DFT results

With GAM, we obtain for La3SbBiAs [C2/c] (external pressure of 2 GPa) a volume per atom of 34.1 Å³ per atom.

Calculations on Sn4TiS4Se6 [P3m1] (+0.75% biaxial strain in the (0001) plane) with HSE06+D3(BJ) yield a volume per atom of 23.0 Å³ per atom.

Calculations on Zr5VAu2 [P-4m2] with DFT-PBEsol (remark: not the ground state) yield a volume per atom of 19.2 Å³ per atom.

With DFT-PBEsol, we obtain for LaNiGa3 [I4mm] a volume per atom of 18.3 Å³ per atom.

Calculations on Ta5Ru [Cmmm] (uniaxial [100] strain of +1.5%) with DFT-HSE06 yield a volume per atom of 17.2 Å³ per atom.

Calculations on Ca6MgCd3Al2 [I4mm] with DFT-HSE06 yield a volume per atom of 28.1 Å³ per atom.

With DFT-r2SCAN, we obtain for CsAlSi [P-6m2] a volume per atom of 32.7 Å³ per atom.

With MACE-MPA-0 (machine-learned potential), we obtain for In2GaNSb2 [P3m1] a volume per atom of 26.7 Å³ per atom.

With SevenNet-l3i5 (machine-learned potential), we obtain for NaScAs2O7 [C2] a volume per atom of 13.6 Å³ per atom.

Calculations on Mn4GaAl [Cmmm] with HSEsol yield a volume per atom of 11.0 Å³ per atom.

With PET-OMat-S (machine-learned potential), we obtain for CaSnS2 [P4/nmm] (initial space group: Pmn21) a volume per atom of 24.4 Å³ per atom.

Calculations on VW2N3 [Cm] with r2SCAN+D3(BJ) yield a volume per atom of 9.6 Å³ per atom.